Calculated properties

Q: What does HSE06 give for an additional H2O unit in noncrystalline In2O3 (present as the molecule or as two hydroxyl species) (at a site beside a void where it rests at charge 0 as two hydroxyls, with O bonded to In at 2.14 Å, In at 2.21 Å, In at 2.64 Å, and O bonded to In at 2.25 Å, In at 2.29 Å, In at 2.30 Å) (remark: a learned potential made the glass; not checked against measurements, and a related check on crystals missed; one site in one model; includes a lasting rearrangement of the glass)?
A: The energy of two hydroxyls relative to the intact molecule is -0.85 eV.

Q: What does DD-PBE0 give for a water interstitial (H2O or 2 OH) in amorphous In-Ga-Zn oxide of atomic ratio In:Ga:Zn = 5:1:6 (averaged over sites lining the voids) (remark: a learned potential made the glass; not checked against measurements, and a related check on crystals missed)?
A: The energy of two hydroxyls relative to the intact molecule is -0.52 eV.

Q: What does DD-PBE0 give for one added water molecule (whole or as two hydroxyls) in amorphous Ga-Zn oxide (Ga:Zn = 1:5) (at a site beside a void where it rests at charge 0 as two hydroxyls, with O bonded to Zn at 2.02 Å, Zn at 2.03 Å, Zn at 2.22 Å, and O bonded to Zn at 1.99 Å, Zn at 2.03 Å, Zn at 2.08 Å) (remark: a learned potential made the glass; not checked against measurements, and a related check on crystals missed; one site in one model; includes a lasting rearrangement of the glass)?
A: The energy of two hydroxyls relative to the intact molecule is -0.88 eV.

Q: What does HISS give for a water interstitial (H2O or 2 OH) in amorphous In-Ga-Zn oxide of atomic ratio In:Ga:Zn = 4:2:3 (at a site beside a void where it rests at charge 0 as two hydroxyls, with O bonded to Zn at 1.93 Å, Ga at 1.96 Å, and O bonded to Ga at 1.92 Å, Zn at 1.97 Å, In at 2.44 Å) (remark: a learned potential made the glass; not checked against measurements, and a related check on crystals missed; one site in one model)?
A: The energy of two hydroxyls relative to the intact molecule is -0.95 eV.

Q: What does HSE06 give for a water molecule taken up intact or as two OH groups by amorphous InGaZnO4 formed by cooling at 3 kelvin per picosecond (at a site beside a void where it rests at charge 0 as two hydroxyls, with O bonded to Ga at 1.92 Å, Zn at 1.96 Å, and O bonded to Ga at 1.92 Å, Zn at 2.06 Å, In at 2.28 Å) (remark: a learned potential made the glass; not checked against measurements, and a related check on crystals missed; one site in one model)?
A: The energy of two hydroxyls relative to the intact molecule is -0.86 eV.

Task: estimate the HSE06 (relaxed in HSE06) result for a water interstitial (H2O or 2 OH) in amorphous In-Ga-Zn oxide of atomic ratio In:Ga:Zn = 2:1:3 (at a site beside a void where it rests at charge 0 as two hydroxyls, with O bonded to Zn at 2.01 Å, In at 2.18 Å, In at 2.30 Å, and O bonded to Zn at 1.92 Å, In at 2.13 Å) (remark: a learned potential made the glass; not checked against measurements, and a related check on crystals missed; one site in one model).
Answer: energy of two hydroxyls relative to the intact molecule -0.90 eV

Task: estimate the r2SCAN result for a water interstitial (H2O or 2 OH) in amorphous In-Ga-Zn oxide of atomic ratio In:Ga:Zn = 3:1:1 (at a site beside a void where it rests at charge 0 as two hydroxyls, with O bonded to In at 2.15 Å, In at 2.19 Å, In at 2.23 Å, and O bonded to Ga at 2.14 Å, In at 2.25 Å, In at 2.32 Å) (remark: a learned potential made the glass; not checked against measurements, and a related check on crystals missed; one site in one model).
Answer: energy of two hydroxyls relative to the intact molecule -0.77 eV

Task: estimate the HSE06 result for a water interstitial (H2O or 2 OH) in amorphous In-Ga-Zn oxide of atomic ratio In:Ga:Zn = 3:1:2 (at a site beside a void where it rests at charge 0 as two hydroxyls, with O bonded to Zn at 1.97 Å, Zn at 2.04 Å, In at 2.34 Å, and O bonded to Zn at 1.95 Å, Zn at 2.16 Å, In at 2.28 Å) (remark: a learned potential made the glass; not checked against measurements, and a related check on crystals missed; one site in one model; includes a lasting rearrangement of the glass).
Answer: energy of two hydroxyls relative to the intact molecule -0.13 eV

Task: estimate the r2SCAN result for one added water molecule (whole or as two hydroxyls) in amorphous In-Ga-Zn oxide (In:Ga:Zn = 4:1:1) (at a site beside a void where it rests at charge 0 as two hydroxyls, with O bonded to In at 2.29 Å, In at 2.30 Å, In at 2.36 Å, and O bonded to In at 2.16 Å, In at 2.26 Å, In at 2.29 Å) (remark: a learned potential made the glass; not checked against measurements, and a related check on crystals missed; one site in one model; includes a lasting rearrangement of the glass).
Answer: energy of two hydroxyls relative to the intact molecule -0.46 eV

Q: What does HISS give for one added water molecule (whole or as two hydroxyls) in amorphous In-Ga oxide (In:Ga = 2:1) (at a site beside a void where it rests at charge 0 as two hydroxyls, with O bonded to In at 2.16 Å, In at 2.20 Å, In at 2.46 Å, and O bonded to Ga at 2.07 Å, Ga at 2.09 Å, In at 2.38 Å) (remark: a learned potential made the glass; not checked against measurements, and a related check on crystals missed; one site in one model)?
A: The energy of two hydroxyls relative to the intact molecule is -0.84 eV.

Task: estimate the HSE06 (relaxed in HSE06) result for one added water molecule (whole or as two hydroxyls) in amorphous In-Ga oxide (In:Ga = 3:1) (at a site beside a void where it rests at charge 0 as two hydroxyls, with O bonded to In at 2.17 Å, In at 2.21 Å, In at 2.23 Å, and O bonded to Ga at 1.86 Å, Ga at 2.17 Å) (remark: a learned potential made the glass; not checked against measurements, and a related check on crystals missed; one site in one model).
Answer: energy of two hydroxyls relative to the intact molecule -0.17 eV

Task: estimate the DD-PBE0 result for a water interstitial (H2O or 2 OH) in amorphous In-Ga-Zn oxide of atomic ratio In:Ga:Zn = 10:1:1 (averaged over sites lining the voids) (remark: a learned potential made the glass; not checked against measurements, and a related check on crystals missed).
Answer: energy of two hydroxyls relative to the intact molecule -0.73 eV

Q: What does r2SCAN give for one added water molecule (whole or as two hydroxyls) in amorphous In-Zn oxide (In:Zn = 1:1) (at a site beside a void where it rests at charge 0 as two hydroxyls, with O bonded to Zn at 1.98 Å, Zn at 2.08 Å, In at 2.32 Å, and O bonded to Zn at 2.03 Å, Zn at 2.03 Å, In at 2.24 Å) (remark: a learned potential made the glass; not checked against measurements, and a related check on crystals missed; one site in one model; includes a lasting rearrangement of the glass)?
A: The energy of two hydroxyls relative to the intact molecule is -1.57 eV.

Task: estimate the HSE06 (relaxed in HSE06) result for one added water molecule (whole or as two hydroxyls) in amorphous In-Zn oxide (In:Zn = 2:1) (at a site beside a void where it rests at charge 0 as two hydroxyls, with O bonded to In at 2.19 Å, In at 2.22 Å, In at 2.29 Å, and O bonded to In at 2.14 Å, In at 2.22 Å, In at 2.50 Å) (remark: a learned potential made the glass; not checked against measurements, and a related check on crystals missed; one site in one model).
Answer: energy of two hydroxyls relative to the intact molecule -0.32 eV

Q: What does HSE06 (relaxed in HSE06) give for a water interstitial (H2O or 2 OH) in amorphous In-Ga-Zn oxide of atomic ratio In:Ga:Zn = 1:1:4 (at a site beside a void where it rests at charge 0 as two hydroxyls, with O bonded to Ga at 1.88 Å, Zn at 2.04 Å, Zn at 2.30 Å, and O bonded to Zn at 1.93 Å, Zn at 1.99 Å) (remark: a learned potential made the glass; not checked against measurements, and a related check on crystals missed; one site in one model)?
A: The energy of two hydroxyls relative to the intact molecule is -0.19 eV.

Task: estimate the r2SCAN result for a water interstitial (H2O or 2 OH) in amorphous In-Ga-Zn oxide of atomic ratio In:Ga:Zn = 1:1:2 (at a site beside a void where it rests at charge 0 as two hydroxyls, with O bonded to Zn at 1.94 Å, Zn at 2.00 Å, In at 2.35 Å, and O bonded to Zn at 2.05 Å, In at 2.21 Å) (remark: a learned potential made the glass; not checked against measurements, and a related check on crystals missed; one site in one model; includes a lasting rearrangement of the glass).
Answer: energy of two hydroxyls relative to the intact molecule -0.89 eV

Q: What does HISS give for one added water molecule (whole or as two hydroxyls) in amorphous In-Zn oxide (In:Zn = 1:3) (at a site beside a void where it rests at charge 0 as two hydroxyls, with O bonded to Zn at 2.00 Å, Zn at 2.02 Å, Zn at 2.04 Å, and O bonded to In at 2.16 Å, Zn at 2.21 Å, Zn at 2.26 Å) (remark: a learned potential made the glass; not checked against measurements, and a related check on crystals missed; one site in one model)?
A: The energy of two hydroxyls relative to the intact molecule is -0.27 eV.

Task: estimate the HSE06 result for a water interstitial (H2O or 2 OH) in amorphous In-Ga-Zn oxide of atomic ratio In:Ga:Zn = 1:3:6 (at a site beside a void where it rests at charge 0 as two hydroxyls, with O bonded to Zn at 2.02 Å, Zn at 2.12 Å, In at 2.28 Å, and O bonded to Zn at 1.97 Å, Ga at 1.99 Å) (remark: a learned potential made the glass; not checked against measurements, and a related check on crystals missed; one site in one model).
Answer: energy of two hydroxyls relative to the intact molecule -0.38 eV

Q: What does HSE06 give for one added water molecule (whole or as two hydroxyls) in amorphous In-Ga oxide (In:Ga = 1:1) (averaged over sites lining the voids) (remark: a learned potential made the glass; not checked against measurements, and a related check on crystals missed)?
A: The energy of two hydroxyls relative to the intact molecule is -0.35 eV.

Task: estimate the HSE06 result for a water interstitial (H2O or 2 OH) in amorphous In-Ga-Zn oxide of atomic ratio In:Ga:Zn = 1:4:1 (at a site beside a void where it rests at charge 0 as two hydroxyls, with O bonded to Ga at 1.84 Å, Zn at 2.09 Å, and O bonded to In at 2.21 Å, In at 2.26 Å, In at 2.44 Å) (remark: a learned potential made the glass; not checked against measurements, and a related check on crystals missed; one site in one model).
Answer: energy of two hydroxyls relative to the intact molecule -0.91 eV

Q: What does DD-PBE0 give for a water interstitial (H2O or 2 OH) in amorphous In-Ga-Zn oxide of atomic ratio In:Ga:Zn = 3:2:1 (at a site beside a void where it rests at charge 0 as two hydroxyls, with O bonded to Ga at 1.96 Å, In at 2.11 Å, and O bonded to Ga at 2.01 Å, Zn at 2.15 Å, In at 2.28 Å) (remark: a learned potential made the glass; not checked against measurements, and a related check on crystals missed; one site in one model)?
A: The energy of two hydroxyls relative to the intact molecule is -0.83 eV.

Task: estimate the HSE06 (relaxed in HSE06) result for a water interstitial (H2O or 2 OH) in amorphous In-Ga-Zn oxide of atomic ratio In:Ga:Zn = 1:3:2 (at a site beside a void where it rests at charge 0 as two hydroxyls, with O bonded to Ga at 1.94 Å, In at 2.32 Å, and O bonded to Ga at 1.89 Å, In at 2.17 Å) (remark: a learned potential made the glass; not checked against measurements, and a related check on crystals missed; one site in one model).
Answer: energy of two hydroxyls relative to the intact molecule -0.17 eV

Q: What does HSE06 give for one added water molecule (whole or as two hydroxyls) in amorphous In-Zn oxide (In:Zn = 1:2) (at a site beside a void where it rests at charge 0 as two hydroxyls, with O bonded to In at 2.12 Å, In at 2.20 Å, and O bonded to Zn at 1.99 Å, In at 2.25 Å, In at 2.33 Å) (remark: a learned potential made the glass; not checked against measurements, and a related check on crystals missed; one site in one model)?
A: The energy of two hydroxyls relative to the intact molecule is -0.18 eV.

Task: estimate the HISS result for a water interstitial (H2O or 2 OH) in amorphous In-Ga-Zn oxide of atomic ratio In:Ga:Zn = 2:3:1 (at a site beside a void where it rests at charge 0 as a whole molecule, with O bonded to In at 2.26 Å) (remark: a learned potential made the glass; not checked against measurements, and a related check on crystals missed; one site in one model).
Answer: energy of two hydroxyls relative to the intact molecule 0.14 eV

Task: estimate the r2SCAN result for a water interstitial (H2O or 2 OH) in amorphous In-Ga-Zn oxide of atomic ratio In:Ga:Zn = 1:2:1 (at a site beside a void where it rests at charge 0 as two hydroxyls, with O bonded to Ga at 1.88 Å, Ga at 1.90 Å, and O bonded to Ga at 1.98 Å, Ga at 2.00 Å) (remark: a learned potential made the glass; not checked against measurements, and a related check on crystals missed; one site in one model).
Answer: energy of two hydroxyls relative to the intact molecule -0.57 eV

Q: What does HISS give for one added water molecule (whole or as two hydroxyls) in amorphous In-Zn oxide (In:Zn = 1:5) (at a site beside a void where it rests at charge 0 as two hydroxyls, with O bonded to Zn at 2.05 Å, Zn at 2.06 Å, Zn at 2.21 Å, and O bonded to Zn at 1.95 Å, Zn at 2.01 Å, Zn at 2.05 Å) (remark: a learned potential made the glass; not checked against measurements, and a related check on crystals missed; one site in one model; includes a lasting rearrangement of the glass)?
A: The energy of two hydroxyls relative to the intact molecule is -0.80 eV.

Q: What does HSE06 (relaxed in HSE06) give for one added water molecule (whole or as two hydroxyls) in amorphous In-Ga-Zn oxide (In:Ga:Zn = 2:1:2) (at a site beside a void where it rests at charge 0 as a whole molecule, with O bonded to Zn at 2.07 Å) (remark: a learned potential made the glass; not checked against measurements, and a related check on crystals missed; one site in one model; the glass itself moved as HSE06 relaxed it)?
A: The energy of two hydroxyls relative to the intact molecule is -0.01 eV.

Task: estimate the r2SCAN result for one added water molecule (whole or as two hydroxyls) in amorphous In-Zn oxide (In:Zn = 5:1) (at a site beside a void where it rests at charge 0 as two hydroxyls, with O bonded to In at 2.25 Å, In at 2.33 Å, In at 2.36 Å, and O bonded to In at 2.18 Å, In at 2.28 Å, In at 2.35 Å) (remark: a learned potential made the glass; not checked against measurements, and a related check on crystals missed; one site in one model).
Answer: energy of two hydroxyls relative to the intact molecule -1.27 eV

Q: What does DD-PBE0 give for one added water molecule (whole or as two hydroxyls) in amorphous Ga-Zn oxide (Ga:Zn = 5:1) (at a site beside a void where it rests at charge 0 as two hydroxyls, with O bonded to Ga at 1.93 Å, Ga at 2.11 Å, Ga at 2.11 Å, and O bonded to Ga at 1.93 Å, Ga at 1.97 Å) (remark: a learned potential made the glass; not checked against measurements, and a related check on crystals missed; one site in one model)?
A: The energy of two hydroxyls relative to the intact molecule is -0.15 eV.